Relaxed structures from a DFT study of Hf at the Σ13 (431)[-111] symmetric tilt grain boundary in bcc Mo

They can include metastable forms and reference structures, such as a clean host or a free molecule. Learned potentials proposed many of the starting structures, and made any amorphous part.

A periodic cell (HfMo159), relaxed in r2SCAN with the first 24 atoms held:
160
Lattice="10.9146 0 0 -4.5478 9.2756 0 0 0 25.2111" pbc="T T T"
Mo 1.447 1.663 0.618
Mo 4.175 1.663 0.618
Mo 6.904 1.663 0.618
Mo 9.633 1.663 0.618
Mo -2.049 4.208 0.898
Mo 0.68 4.208 0.898
Mo 3.409 4.208 0.898
Mo 6.138 4.208 0.898
Mo -2.865 6.838 1.715
Mo -0.137 6.838 1.715
Mo 2.592 6.838 1.715
Mo 5.321 6.838 1.715
Mo -0.591 2.2 23.496
Mo 2.138 2.2 23.496
Mo 4.866 2.2 23.496
Mo 7.595 2.2 23.496
Mo -4.323 8.845 24.313
Mo -1.594 8.845 24.313
Mo 1.135 8.845 24.313
Mo 3.864 8.845 24.313
Mo -0.827 6.301 24.593
Mo 1.902 6.301 24.593
Mo 4.63 6.301 24.593
Mo 7.359 6.301 24.593
Mo -3.891 9.247 2.327
Mo -1.163 9.247 2.328
Mo 1.566 9.247 2.327
Mo 4.295 9.247 2.327
Mo -0.26 2.524 2.94
Mo 2.468 2.525 2.94
Mo 5.197 2.525 2.94
Mo 7.926 2.524 2.942
Mo -1.117 4.984 3.455
Mo 1.612 4.984 3.455
Mo 4.34 4.983 3.454
Mo 7.07 4.984 3.453
Mo -2.05 7.491 4.159
Mo 0.681 7.488 4.156
Mo 3.408 7.49 4.154
Mo 6.137 7.488 4.154
Mo 1.589 0.72 4.775
Mo 4.317 0.721 4.772
Mo 7.047 0.72 4.771
Mo 9.777 0.72 4.775
Mo 0.667 3.224 5.375
Mo 3.396 3.223 5.376
Mo 6.123 3.224 5.376
Mo 8.852 3.225 5.372
Mo -0.212 5.713 5.963
Mo 2.518 5.711 5.966
Mo 5.247 5.716 5.961
Mo 7.974 5.713 5.965
Mo -3.871 8.234 6.64
Mo -1.141 8.228 6.629
Mo 1.583 8.229 6.63
Mo 4.314 8.231 6.631
Mo -0.208 1.446 7.228
Mo 2.524 1.442 7.229
Mo 5.255 1.438 7.228
Mo 7.981 1.442 7.227
Mo -1.124 3.943 7.832
Mo 1.599 3.944 7.828
Mo 4.332 3.938 7.832
Mo 7.059 3.944 7.828
Mo 6.141 6.447 8.437
Mo -2.042 6.453 8.43
Mo 0.689 6.457 8.433
Mo 3.42 6.452 8.431
Mo -2.98 8.949 9.121
Mo -0.249 8.964 9.149
Mo 2.49 8.957 9.142
Mo 5.212 8.957 9.146
Mo 0.74 2.126 9.688
Mo 6.188 2.14 9.669
Mo 8.909 2.14 9.661
Mo 3.463 2.157 9.668
Mo 2.539 4.705 10.246
Mo -0.21 4.701 10.257
Mo 5.274 4.702 10.268
Mo 7.985 4.695 10.264
Mo -1.233 7.083 10.865
Mo 1.501 7.105 10.87
Mo 4.22 7.101 10.879
Mo 6.955 7.115 10.886
Mo 7.984 0.449 11.717
Mo 10.64 0.443 11.758
Mo 5.36 0.473 11.759
Hf 2.569 0.468 11.904
Mo -1.003 3 11.987
Mo 4.468 3.03 11.985
Mo 7.21 3.012 11.991
Mo 1.715 3.116 11.995
Mo -0.574 7.51 13.223
Mo 2.162 7.564 13.221
Mo 4.883 7.572 13.23
Mo -3.321 7.507 13.261
Mo 0.182 5.037 13.566
Mo 2.933 5.043 13.559
Mo 5.638 5.022 13.553
Mo 8.373 5.002 13.561
Mo 1.034 2.408 14.307
Mo 3.753 2.405 14.309
Mo 6.479 2.403 14.312
Mo 9.215 2.401 14.317
Mo 7.489 0 14.923
Mo 0.199 9.268 14.908
Mo 5.676 9.273 14.935
Mo -2.525 9.256 14.951
Mo -1.587 6.722 15.577
Mo 1.141 6.732 15.569
Mo 3.865 6.733 15.565
Mo 6.587 6.715 15.573
Mo -0.724 4.261 16.082
Mo 2.003 4.266 16.078
Mo 4.729 4.26 16.076
Mo 7.459 4.258 16.08
Mo 0.201 1.764 16.769
Mo 2.93 1.761 16.766
Mo 5.657 1.758 16.76
Mo 8.387 1.762 16.764
Mo -3.431 8.54 17.383
Mo -0.701 8.541 17.385
Mo 2.023 8.544 17.38
Mo 4.753 8.542 17.386
Mo -2.505 6.036 17.994
Mo 0.224 6.039 17.995
Mo 2.951 6.038 17.994
Mo 5.678 6.036 17.993
Mo -1.623 3.55 18.583
Mo 3.833 3.549 18.579
Mo 6.562 3.548 18.581
Mo 1.106 3.55 18.582
Mo 2.04 1.042 19.248
Mo 4.768 1.043 19.246
Mo 7.496 1.043 19.247
Mo 10.225 1.043 19.247
Mo -1.626 7.835 19.84
Mo 1.103 7.835 19.84
Mo 3.83 7.835 19.839
Mo 6.558 7.834 19.842
Mo -0.702 5.332 20.443
Mo 2.027 5.331 20.443
Mo 4.755 5.331 20.443
Mo 7.483 5.331 20.443
Mo 0.215 2.831 21.056
Mo 2.944 2.831 21.055
Mo 5.673 2.831 21.054
Mo 8.402 2.831 21.054
Mo 1.146 0.33 21.76
Mo 3.874 0.33 21.759
Mo 6.603 0.33 21.76
Mo 9.331 0.329 21.76
Mo -2.544 7.148 22.271
Mo 0.185 7.149 22.27
Mo 2.914 7.149 22.27
Mo 5.642 7.148 22.27
Mo -1.62 4.602 22.887
Mo 1.109 4.602 22.886
Mo 3.838 4.602 22.886
Mo 6.566 4.601 22.885

A periodic cell (HfMo159), relaxed in r2SCAN with the first 24 atoms held:
160
Lattice="10.9146 0 0 -4.5478 9.2756 0 0 0 25.2111" pbc="T T T"
Mo 1.447 1.663 0.618
Mo 4.175 1.663 0.618
Mo 6.904 1.663 0.618
Mo 9.633 1.663 0.618
Mo -2.049 4.208 0.898
Mo 0.68 4.208 0.898
Mo 3.409 4.208 0.898
Mo 6.138 4.208 0.898
Mo -2.865 6.838 1.715
Mo -0.137 6.838 1.715
Mo 2.592 6.838 1.715
Mo 5.321 6.838 1.715
Mo -0.591 2.2 23.496
Mo 2.138 2.2 23.496
Mo 4.866 2.2 23.496
Mo 7.595 2.2 23.496
Mo -4.323 8.845 24.313
Mo -1.594 8.845 24.313
Mo 1.135 8.845 24.313
Mo 3.864 8.845 24.313
Mo -0.827 6.301 24.593
Mo 1.902 6.301 24.593
Mo 4.63 6.301 24.593
Mo 7.359 6.301 24.593
Mo -3.891 9.243 2.327
Mo -1.162 9.244 2.331
Mo 1.566 9.244 2.331
Mo 4.295 9.243 2.327
Mo -0.265 2.518 2.942
Mo 2.463 2.519 2.94
Mo 5.192 2.519 2.941
Mo 7.922 2.518 2.943
Mo -1.119 4.98 3.455
Mo 1.608 4.978 3.455
Mo 4.337 4.978 3.453
Mo 7.066 4.975 3.455
Mo -2.051 7.479 4.159
Mo 0.676 7.482 4.166
Mo 3.41 7.478 4.152
Mo 6.136 7.479 4.155
Mo 1.583 0.709 4.774
Mo 4.307 0.713 4.771
Mo 7.04 0.709 4.768
Mo 9.772 0.705 4.77
Mo 0.657 3.21 5.375
Mo 3.387 3.213 5.374
Mo 6.112 3.215 5.374
Mo 8.844 3.206 5.379
Mo -0.226 5.691 5.967
Mo 2.507 5.694 5.962
Mo 5.24 5.699 5.963
Mo 7.966 5.696 5.967
Mo -3.876 8.209 6.632
Mo -1.16 8.209 6.638
Mo 1.566 8.199 6.6
Mo 4.309 8.207 6.629
Mo -0.21 1.42 7.231
Mo 2.51 1.426 7.228
Mo 5.24 1.424 7.231
Mo 7.978 1.443 7.208
Mo -1.137 3.926 7.833
Mo 1.586 3.919 7.829
Mo 4.313 3.933 7.827
Mo 7.046 3.932 7.829
Mo -2.054 6.424 8.448
Mo 3.418 6.394 8.443
Mo 6.142 6.429 8.449
Mo 0.679 6.425 8.453
Mo -2.98 8.932 9.156
Mo -0.296 8.926 9.161
Hf 2.485 8.929 9.173
Mo 5.256 8.939 9.161
Mo 0.717 2.122 9.671
Mo 3.43 2.116 9.67
Mo 8.899 2.127 9.669
Mo 6.153 2.179 9.681
Mo 2.52 4.646 10.28
Mo -0.215 4.654 10.277
Mo 5.251 4.651 10.281
Mo 7.983 4.675 10.281
Mo 1.461 7 10.949
Mo -1.25 7.071 10.907
Mo 4.206 7.056 10.906
Mo 6.944 7.061 10.901
Mo 2.49 0.425 11.725
Mo 5.231 0.436 11.736
Mo 10.694 0.432 11.723
Mo 7.959 0.467 11.809
Mo -1.002 2.977 11.995
Mo 1.723 2.969 12.001
Mo 4.444 2.972 12.009
Mo 7.182 2.992 12.006
Mo -3.292 7.602 13.236
Mo -0.568 7.609 13.244
Mo 4.896 7.597 13.231
Mo 2.165 7.609 13.25
Mo 0.211 5.066 13.507
Mo 2.938 5.061 13.518
Mo 5.662 5.061 13.521
Mo 8.396 5.063 13.518
Mo 1.026 2.43 14.329
Mo 3.756 2.428 14.33
Mo 6.484 2.43 14.329
Mo 9.213 2.432 14.323
Mo 2.049 0.025 14.945
Mo 4.78 0.027 14.946
Mo 7.512 0.027 14.948
Mo 10.235 0.023 14.936
Mo 3.884 6.75 15.56
Mo -1.572 6.751 15.559
Mo 1.156 6.752 15.559
Mo 6.612 6.751 15.559
Mo -0.714 4.293 16.068
Mo 2.012 4.292 16.067
Mo 4.742 4.291 16.07
Mo 7.471 4.293 16.069
Mo 0.212 1.788 16.77
Mo 2.942 1.788 16.773
Mo 5.671 1.788 16.774
Mo 8.4 1.789 16.771
Mo -3.419 8.562 17.387
Mo -0.69 8.56 17.389
Mo 2.039 8.561 17.39
Mo 4.769 8.562 17.388
Mo -2.496 6.057 17.989
Mo 0.234 6.057 17.99
Mo 2.963 6.057 17.989
Mo 5.691 6.058 17.989
Mo -1.614 3.571 18.579
Mo 1.114 3.57 18.579
Mo 3.843 3.571 18.579
Mo 6.572 3.571 18.58
Mo 2.048 1.059 19.248
Mo 4.777 1.059 19.249
Mo 7.507 1.059 19.249
Mo 10.235 1.059 19.249
Mo -1.619 7.848 19.839
Mo 1.111 7.847 19.84
Mo 3.84 7.848 19.84
Mo 6.568 7.848 19.839
Mo -0.696 5.344 20.44
Mo 2.033 5.344 20.441
Mo 4.762 5.344 20.44
Mo 7.49 5.344 20.44
Mo 0.221 2.842 21.054
Mo 2.949 2.842 21.055
Mo 5.678 2.842 21.055
Mo 8.407 2.842 21.055
Mo 1.151 0.337 21.759
Mo 3.879 0.337 21.759
Mo 6.608 0.338 21.759
Mo 9.337 0.337 21.759
Mo -2.54 7.155 22.27
Mo 0.188 7.155 22.27
Mo 2.917 7.155 22.271
Mo 5.645 7.154 22.27
Mo -1.619 4.605 22.884
Mo 1.109 4.606 22.884
Mo 3.839 4.605 22.884
Mo 6.567 4.606 22.884

A periodic cell (HfMo159), relaxed in r2SCAN with the first 24 atoms held:
160
Lattice="10.9146 0 0 -4.5478 9.2756 0 0 0 25.2111" pbc="T T T"
Mo 1.447 1.663 0.618
Mo 4.175 1.663 0.618
Mo 6.904 1.663 0.618
Mo 9.633 1.663 0.618
Mo -2.049 4.208 0.898
Mo 0.68 4.208 0.898
Mo 3.409 4.208 0.898
Mo 6.138 4.208 0.898
Mo -2.865 6.838 1.715
Mo -0.137 6.838 1.715
Mo 2.592 6.838 1.715
Mo 5.321 6.838 1.715
Mo -0.591 2.2 23.496
Mo 2.138 2.2 23.496
Mo 4.866 2.2 23.496
Mo 7.595 2.2 23.496
Mo -4.323 8.845 24.313
Mo -1.594 8.845 24.313
Mo 1.135 8.845 24.313
Mo 3.864 8.845 24.313
Mo -0.827 6.301 24.593
Mo 1.902 6.301 24.593
Mo 4.63 6.301 24.593
Mo 7.359 6.301 24.593
Mo -3.898 9.244 2.33
Mo -1.165 9.242 2.327
Mo 1.563 9.243 2.325
Mo 4.29 9.24 2.322
Mo -0.269 2.516 2.942
Mo 2.462 2.516 2.939
Mo 5.191 2.517 2.939
Mo 7.919 2.516 2.942
Mo -1.126 4.976 3.453
Mo 1.603 4.976 3.456
Mo 4.33 4.975 3.455
Mo 7.059 4.976 3.452
Mo -2.058 7.478 4.154
Mo 0.674 7.474 4.157
Mo 3.401 7.481 4.156
Mo 6.127 7.478 4.158
Mo 1.583 0.705 4.767
Mo 4.306 0.705 4.769
Mo 7.037 0.706 4.77
Mo 9.764 0.709 4.777
Mo 0.654 3.211 5.366
Mo 3.387 3.205 5.368
Mo 6.111 3.209 5.372
Mo 8.834 3.214 5.369
Mo -0.237 5.701 5.965
Mo 2.499 5.69 5.972
Mo 5.226 5.693 5.966
Mo 7.957 5.697 5.966
Mo -3.892 8.199 6.626
Mo -1.155 8.204 6.625
Mo 1.567 8.203 6.633
Mo 4.289 8.2 6.634
Mo -0.242 1.406 7.184
Mo 2.507 1.416 7.227
Mo 5.239 1.416 7.22
Mo 7.952 1.415 7.223
Mo -1.15 3.919 7.827
Mo 4.316 3.92 7.831
Mo 7.034 3.929 7.827
Mo 1.594 3.955 7.798
Mo -2.065 6.435 8.447
Mo 0.668 6.428 8.45
Mo 6.118 6.418 8.446
Mo 3.402 6.425 8.45
Mo -2.97 8.862 9.125
Mo -0.251 8.922 9.148
Mo 2.461 8.918 9.148
Mo 5.189 8.918 9.145
Hf 0.693 2.108 9.682
Mo 3.471 2.11 9.668
Mo 6.157 2.109 9.665
Mo 8.837 2.107 9.66
Mo -0.239 4.691 10.295
Mo 2.515 4.66 10.289
Mo 5.245 4.663 10.284
Mo 7.959 4.661 10.283
Mo -1.24 7.063 10.903
Mo 1.492 7.074 10.899
Mo 4.21 7.062 10.899
Mo 6.941 7.062 10.902
Mo 2.495 0.426 11.713
Mo 5.216 0.413 11.712
Mo 7.936 0.415 11.703
Mo 10.646 0.39 11.735
Mo -1.009 2.977 12.008
Mo 1.756 2.995 12.047
Mo 4.463 2.97 12.005
Mo 7.173 2.967 12.002
Mo -3.269 7.604 13.236
Mo -0.548 7.615 13.233
Mo 2.183 7.613 13.235
Mo 4.914 7.62 13.232
Mo 0.211 5.077 13.521
Mo 2.957 5.074 13.524
Mo 5.68 5.071 13.512
Mo 8.408 5.071 13.509
Mo 1.038 2.437 14.346
Mo 3.775 2.436 14.342
Mo 6.497 2.437 14.335
Mo 9.224 2.435 14.33
Mo 2.065 0.031 14.944
Mo 4.795 0.033 14.948
Mo 7.523 0.029 14.946
Mo 10.252 0.03 14.954
Mo -1.562 6.758 15.56
Mo 1.165 6.76 15.559
Mo 3.895 6.758 15.558
Mo 6.623 6.756 15.557
Mo -0.709 4.3 16.07
Mo 2.023 4.3 16.072
Mo 4.752 4.299 16.073
Mo 7.48 4.299 16.07
Mo 0.223 1.795 16.777
Mo 2.953 1.793 16.777
Mo 5.682 1.793 16.778
Mo 8.41 1.794 16.775
Mo -3.408 8.566 17.39
Mo -0.68 8.567 17.39
Mo 2.049 8.567 17.389
Mo 4.777 8.566 17.389
Mo -2.488 6.062 17.989
Mo 0.242 6.064 17.99
Mo 2.97 6.064 17.991
Mo 5.699 6.062 17.989
Mo -1.607 3.575 18.581
Mo 1.121 3.576 18.581
Mo 3.85 3.576 18.581
Mo 6.579 3.575 18.581
Mo 2.055 1.063 19.251
Mo 4.784 1.063 19.251
Mo 7.513 1.062 19.251
Mo 10.241 1.062 19.251
Mo -1.612 7.851 19.841
Mo 1.116 7.851 19.841
Mo 3.845 7.851 19.841
Mo 6.573 7.851 19.841
Mo -0.691 5.348 20.442
Mo 2.038 5.348 20.442
Mo 4.767 5.347 20.442
Mo 7.495 5.347 20.442
Mo 0.224 2.844 21.056
Mo 2.953 2.844 21.056
Mo 5.682 2.844 21.056
Mo 8.41 2.844 21.056
Mo 1.154 0.339 21.76
Mo 3.883 0.339 21.759
Mo 6.612 0.339 21.759
Mo 9.341 0.34 21.759
Mo -2.538 7.157 22.271
Mo 0.191 7.156 22.271
Mo 2.92 7.157 22.271
Mo 5.649 7.156 22.271
Mo -1.617 4.606 22.886
Mo 1.112 4.606 22.885
Mo 3.84 4.606 22.885
Mo 6.569 4.606 22.885

A periodic cell (HfMo159), relaxed in r2SCAN with the first 24 atoms held:
160
Lattice="10.9146 0 0 -4.5478 9.2756 0 0 0 25.2111" pbc="T T T"
Mo 1.447 1.663 0.618
Mo 4.175 1.663 0.618
Mo 6.904 1.663 0.618
Mo 9.633 1.663 0.618
Mo -2.049 4.208 0.898
Mo 0.68 4.208 0.898
Mo 3.409 4.208 0.898
Mo 6.138 4.208 0.898
Mo -2.865 6.838 1.715
Mo -0.137 6.838 1.715
Mo 2.592 6.838 1.715
Mo 5.321 6.838 1.715
Mo -0.591 2.2 23.496
Mo 2.138 2.2 23.496
Mo 4.866 2.2 23.496
Mo 7.595 2.2 23.496
Mo -4.323 8.845 24.313
Mo -1.594 8.845 24.313
Mo 1.135 8.845 24.313
Mo 3.864 8.845 24.313
Mo -0.827 6.301 24.593
Mo 1.902 6.301 24.593
Mo 4.63 6.301 24.593
Mo 7.359 6.301 24.593
Mo -3.894 9.245 2.325
Mo -1.167 9.245 2.327
Mo 1.563 9.245 2.326
Mo 4.29 9.244 2.325
Mo -0.269 2.52 2.937
Mo 2.459 2.523 2.943
Mo 5.19 2.521 2.939
Mo 7.918 2.523 2.939
Mo -1.123 4.979 3.457
Mo 1.602 4.979 3.457
Mo 4.332 4.98 3.453
Mo 7.062 4.98 3.454
Mo -2.059 7.485 4.155
Mo 0.67 7.484 4.157
Mo 3.4 7.484 4.159
Mo 6.126 7.483 4.157
Mo 1.576 0.717 4.771
Mo 4.304 0.716 4.768
Mo 7.036 0.714 4.771
Mo 9.765 0.719 4.769
Mo 0.657 3.224 5.383
Mo 3.386 3.219 5.369
Mo 6.11 3.219 5.373
Mo 8.843 3.218 5.373
Mo -0.231 5.711 5.963
Mo 2.502 5.706 5.963
Mo 5.232 5.702 5.964
Mo 7.959 5.705 5.964
Mo -3.896 8.22 6.629
Mo -1.165 8.222 6.63
Mo 1.56 8.222 6.628
Mo 4.293 8.213 6.633
Mo -0.23 1.425 7.227
Mo 2.5 1.432 7.219
Mo 5.232 1.435 7.219
Mo 7.961 1.427 7.222
Mo -1.154 3.932 7.829
Mo 1.567 3.926 7.812
Mo 4.303 3.935 7.841
Mo 7.044 3.931 7.821
Mo -2.066 6.444 8.435
Mo 0.667 6.435 8.449
Mo 6.133 6.434 8.439
Mo 3.401 6.457 8.427
Mo -2.994 8.94 9.136
Mo 5.198 8.947 9.142
Mo -0.276 8.959 9.123
Mo 2.462 8.956 9.13
Mo 0.701 2.128 9.665
Mo 3.431 2.102 9.666
Mo 6.161 2.123 9.661
Mo 8.881 2.119 9.659
Mo -0.273 4.682 10.292
Mo 5.288 4.669 10.284
Mo 7.964 4.669 10.276
Hf 2.508 4.702 10.388
Mo -1.265 7.085 10.889
Mo 4.227 7.113 10.872
Mo 6.947 7.089 10.888
Mo 1.437 7.199 10.882
Mo 2.489 0.396 11.692
Mo 5.224 0.411 11.705
Mo 7.951 0.424 11.711
Mo 10.655 0.4 11.688
Mo -1.018 2.95 11.995
Mo 4.463 2.955 12.005
Mo 7.188 2.957 12
Mo 1.699 2.865 12.066
Mo -3.275 7.601 13.23
Mo -0.544 7.591 13.229
Mo 2.194 7.573 13.226
Mo 4.913 7.588 13.228
Mo 5.684 5.046 13.524
Mo 0.236 5.054 13.48
Mo 8.413 5.057 13.506
Mo 2.955 5.028 13.581
Mo 3.777 2.422 14.345
Mo 6.499 2.419 14.331
Mo 9.22 2.421 14.331
Mo 1.021 2.408 14.351
Mo 4.798 0.01 14.942
Mo 7.521 0.008 14.934
Mo 10.247 0.008 14.941
Mo 2.068 0.008 14.951
Mo -1.56 6.736 15.552
Mo 1.163 6.745 15.56
Mo 3.898 6.742 15.564
Mo 6.625 6.739 15.556
Mo -0.706 4.283 16.067
Mo 2.02 4.282 16.073
Mo 4.762 4.281 16.083
Mo 7.481 4.282 16.071
Mo 0.221 1.776 16.785
Mo 2.953 1.778 16.776
Mo 5.683 1.776 16.775
Mo 8.409 1.777 16.772
Mo -3.408 8.55 17.386
Mo -0.68 8.552 17.389
Mo 2.049 8.552 17.387
Mo 4.776 8.551 17.385
Mo -2.485 6.049 17.987
Mo 5.701 6.049 17.991
Mo 0.241 6.05 17.988
Mo 2.971 6.051 17.99
Mo -1.607 3.563 18.58
Mo 1.122 3.564 18.583
Mo 3.85 3.563 18.581
Mo 6.582 3.562 18.582
Mo 4.785 1.052 19.25
Mo 7.513 1.052 19.25
Mo 2.057 1.051 19.252
Mo 10.242 1.052 19.25
Mo -1.612 7.841 19.84
Mo 1.116 7.841 19.84
Mo 3.845 7.843 19.841
Mo 6.573 7.842 19.84
Mo -0.691 5.339 20.441
Mo 2.038 5.34 20.442
Mo 4.767 5.339 20.442
Mo 7.496 5.339 20.441
Mo 0.225 2.837 21.054
Mo 2.954 2.837 21.057
Mo 5.682 2.837 21.056
Mo 8.412 2.837 21.056
Mo 1.154 0.334 21.759
Mo 3.883 0.334 21.761
Mo 6.611 0.334 21.76
Mo 9.34 0.334 21.761
Mo -2.537 7.152 22.271
Mo 0.191 7.152 22.27
Mo 2.92 7.151 22.271
Mo 5.649 7.151 22.271
Mo -1.615 4.604 22.885
Mo 1.113 4.603 22.886
Mo 3.842 4.604 22.886
Mo 6.571 4.604 22.885

A periodic cell (HfMo159), relaxed in r2SCAN with the first 24 atoms held:
160
Lattice="10.9146 0 0 -4.5478 9.2756 0 0 0 25.2111" pbc="T T T"
Mo 1.447 1.663 0.618
Mo 4.175 1.663 0.618
Mo 6.904 1.663 0.618
Mo 9.633 1.663 0.618
Mo -2.049 4.208 0.898
Mo 0.68 4.208 0.898
Mo 3.409 4.208 0.898
Mo 6.138 4.208 0.898
Mo -2.865 6.838 1.715
Mo -0.137 6.838 1.715
Mo 2.592 6.838 1.715
Mo 5.321 6.838 1.715
Mo -0.591 2.2 23.496
Mo 2.138 2.2 23.496
Mo 4.866 2.2 23.496
Mo 7.595 2.2 23.496
Mo -4.323 8.845 24.313
Mo -1.594 8.845 24.313
Mo 1.135 8.845 24.313
Mo 3.864 8.845 24.313
Mo -0.827 6.301 24.593
Mo 1.902 6.301 24.593
Mo 4.63 6.301 24.593
Mo 7.359 6.301 24.593
Mo -3.893 9.24 2.327
Mo -1.164 9.24 2.325
Mo 1.564 9.24 2.325
Mo 4.293 9.241 2.326
Mo -0.267 2.513 2.938
Mo 2.461 2.513 2.938
Mo 5.191 2.512 2.939
Mo 7.919 2.511 2.937
Mo 7.061 4.972 3.45
Mo -1.125 4.969 3.45
Mo 1.603 4.972 3.454
Mo 4.334 4.97 3.451
Mo -2.055 7.471 4.159
Mo 0.672 7.47 4.158
Mo 3.403 7.471 4.156
Mo 6.132 7.471 4.154
Mo 1.577 0.699 4.768
Mo 4.306 0.699 4.769
Mo 7.035 0.699 4.772
Mo 9.762 0.699 4.772
Mo 0.654 3.201 5.371
Mo 3.384 3.201 5.366
Mo 6.116 3.198 5.368
Mo 8.841 3.205 5.369
Mo -0.225 5.688 5.967
Mo 2.506 5.685 5.959
Mo 5.231 5.687 5.963
Mo 7.961 5.687 5.962
Mo -3.889 8.197 6.63
Mo -1.165 8.199 6.628
Mo 1.569 8.195 6.625
Mo 4.302 8.193 6.623
Mo -0.227 1.405 7.221
Mo 2.505 1.406 7.224
Mo 5.225 1.411 7.22
Mo 7.957 1.397 7.229
Mo -1.156 3.899 7.822
Mo 1.582 3.901 7.812
Mo 4.322 3.905 7.808
Mo 7.039 3.906 7.824
Mo -2.065 6.412 8.444
Mo 0.657 6.4 8.416
Mo 6.134 6.412 8.436
Mo 3.397 6.416 8.453
Mo -2.992 8.922 9.14
Mo -0.255 8.906 9.148
Mo 2.483 8.937 9.111
Mo 5.205 8.914 9.141
Mo 0.691 2.092 9.659
Mo 3.424 2.109 9.655
Mo 6.155 2.103 9.656
Mo 8.889 2.102 9.661
Mo 2.55 4.574 10.233
Mo -0.232 4.629 10.262
Mo 5.256 4.64 10.274
Mo 7.958 4.638 10.274
Mo 4.262 7.045 10.891
Mo -1.309 7.05 10.914
Mo 6.938 7.054 10.893
Hf 1.461 7.006 10.972
Mo 2.473 0.415 11.691
Mo 5.196 0.432 11.694
Mo 7.932 0.398 11.675
Mo 10.671 0.42 11.698
Mo -1.015 2.958 11.994
Mo 1.717 2.969 11.996
Mo 4.453 2.959 11.998
Mo 7.178 2.951 11.997
Mo -3.296 7.625 13.239
Mo -0.574 7.638 13.247
Mo 4.915 7.63 13.232
Mo 2.202 7.692 13.314
Mo 0.221 5.102 13.492
Mo 2.946 5.085 13.508
Mo 5.672 5.074 13.496
Mo 8.404 5.079 13.5
Mo 1.031 2.453 14.33
Mo 3.758 2.455 14.334
Mo 6.49 2.455 14.338
Mo 9.221 2.454 14.335
Mo 2.056 0.047 14.949
Mo 10.25 0.044 14.951
Mo 4.78 0.056 14.962
Mo 7.532 0.053 14.964
Mo -1.567 6.769 15.559
Mo 1.161 6.772 15.565
Mo 3.903 6.761 15.565
Mo 6.621 6.765 15.558
Mo -0.708 4.314 16.066
Mo 2.016 4.312 16.068
Mo 4.748 4.31 16.069
Mo 7.475 4.311 16.067
Mo 0.223 1.806 16.778
Mo 2.947 1.808 16.778
Mo 5.679 1.806 16.778
Mo 8.41 1.813 16.786
Mo -3.411 8.577 17.391
Mo -0.684 8.579 17.393
Mo 2.047 8.576 17.398
Mo 4.776 8.576 17.393
Mo -2.488 6.073 17.988
Mo 0.239 6.072 17.991
Mo 2.969 6.072 17.991
Mo 5.698 6.072 17.992
Mo -1.609 3.585 18.579
Mo 1.119 3.586 18.581
Mo 3.848 3.584 18.581
Mo 6.576 3.587 18.583
Mo 2.053 1.071 19.252
Mo 4.782 1.071 19.253
Mo 7.511 1.071 19.255
Mo 10.241 1.071 19.253
Mo -1.615 7.857 19.842
Mo 1.114 7.858 19.843
Mo 3.844 7.857 19.844
Mo 6.573 7.857 19.842
Mo -0.692 5.354 20.442
Mo 2.036 5.353 20.442
Mo 4.765 5.354 20.443
Mo 7.494 5.352 20.442
Mo 0.223 2.85 21.056
Mo 2.951 2.85 21.056
Mo 5.679 2.849 21.057
Mo 8.409 2.849 21.057
Mo 1.153 0.343 21.76
Mo 3.882 0.343 21.76
Mo 6.611 0.343 21.76
Mo 9.34 0.343 21.76
Mo -2.538 7.16 22.272
Mo 0.19 7.159 22.272
Mo 2.919 7.16 22.272
Mo 5.648 7.159 22.272
Mo -1.619 4.608 22.886
Mo 1.11 4.608 22.885
Mo 3.839 4.608 22.885
Mo 6.568 4.608 22.884
